Simulation summary

| Formula | Symmetry | System | Theory | Remark | Substitution energy [eV] |
|---|---|---|---|---|---|
| In4As3Sb | Pmm2 | S substituting for As (site 2 of 2), 1 in 12 | DFT-HSE06 | doubtful | 0.28 |
| Mo3Al2C | P4132 | Na substituting for Mo, 1 in 12 | DFT-r2SCAN | - | 2.02 |
| SrInP | P3m1 | Tl substituting for In, 1 in 9 | mBEEF | doubtful: it includes the strain energy of another functional's geometry | 0.22 |
| inverse Heusler Mn<sub>2</sub>CoGe | - | substitutional nickel impurity at the germanium site, substitution level 1/8 | MACE-MPA-0 (machine-learned potential) | - | 1.07 |
| As1 In4 P2 Sb1 | I-4 | substitutional silicon impurity at the phosphorus site (site 1 of 2), substitution level 1/10 | PET-OMat-S (machine-learned potential) | - | 1.29 |
| As4 B1 Ga2 In1 | R3m | substitutional zinc impurity at the indium site, substitution level 1/4 | DFT-PBEsol | - | -0.42 |
| pyrochlore In<sub>2</sub>Ge<sub>2</sub>O<sub>7</sub> | - | substitutional phosphorus impurity at the indium site, substitution level 1/8 | DFT-r2SCAN | - | 2.62 |
| C1 Y5 | R-3m | substitutional nitrogen impurity at the carbon site, substitution level 1/4 | DFT-r2SCAN | - | -2.52 |
| MgPb5SSe5 | P2/m | As substituting for Se (next to 6 Pb), 1 in 10 | vdW-DF2 | doubtful: it includes the strain energy of another functional's geometry | 1.92 |
| Ca1 In6 Sn1 | P4/mmm | substitutional magnesium impurity at the indium site (site 1 of 2), substitution level 1/24 | r2SCAN+D3(BJ) | - | -0.02 |
| Ga1 Ni1 Pd1 | P4/nmm | substitutional iron impurity at the palladium site, substitution level 1/8 | DFT-PBEsol | doubtful | 1.41 |
| Pd1 Se4 Sn1 | C2/m | substitutional tellurium impurity at the selenium site (next to 2 Pd and 1 Sn), substitution level 1/24 | rVV10 | - | 0.14 |
| Au2 Cu2 Sn1 | I4mm | substitutional platinum impurity at the gold site (10-fold site), substitution level 1/10 | DFT-PBEsol | - | -0.27 |
| Ta6W5Al | C2/m | Cr substituting for W (site 3 of 3), 1 in 10 | MS0 | doubtful: it includes the strain energy of another functional's geometry | 0.38 |
| Ge2 La1 Pd1 Zn1 | I-4m2 | substitutional gallium impurity at the zinc site, substitution level 1/5 | DFT-r2SCAN | - | 0.21 |
| Hg1 S1 Se2 Zn2 | P3m1 | substitutional gallium impurity at the mercury site, substitution level 1/4 | DFT-HSE06 | doubtful: it includes the strain energy of another functional's geometry | 0.07 |